DFT results

monoclinic hafnium dioxide (space group P21/c, monoclinic), Bi substituting for Hf (BiHf), total spin moment of 1 μB in the 0 charge state and 0 μB in the -1 charge state / DD-r2SCAN (remark: one charge is never the lowest (negative U); the host also self-traps holes; such values missed their lab check) / vertical emission energy if radiative (hole capture at charge -1): 1.46 eV / vertical photoionization energy (hole release from charge 0): 3.39 eV